Calculated properties

When a F–O defect pair (F_O–O_i) in corundum (alumina) is calculated with HSE06 (remark: the host may rearrange around F_O–O_i(+2); the host may rearrange around O_i(+2)), the binding energy (positive if they attract) (Fermi level at the valence band's top) is 0.03 eV.

When the (0001) facet of RbPbIO6 (P6322, no. 182) (half a plane of Rb termination above 3 O) is calculated with r²SCAN, the outer atoms move out from slab middle (Rb) is -0.33 Å.